amorphous ternary oxide containing indium and gallium in a mole ratio of 2 to 1, 48 In atoms, pristine structure from quench run 4 / LAK on r2SCAN geometries (remark: such values missed their lab check, which had only other elements; a learned potential made the glass) / mean absolute ¹¹⁵In NQCC (C_Q) over all In nuclei 212 MHz / mean abs(C_Q) of ¹¹⁵In (17 sites, In–O CN = 5) 247 MHz / mean abs(C_Q) of ¹¹⁵In (27 sites, In–O CN = 6) 189 MHz / mean abs(C_Q) of ¹¹⁵In (4 sites, In–O CN = 7) 221 MHz